First-principles data

interstitial H in amorphous InGaZnO4 of low density (5.24 g/cm³), 168-atom sample no. 6, Fermi level at the conduction band minimum, against ½H2
functional: r2SCAN meta-GGA
remark: a learned potential made the glass; not checked against measurements; includes a lasting rearrangement of the glass
formation energy at the most stable site (charge -1, as a hydroxyl beside two trapped electrons): 0.05 eV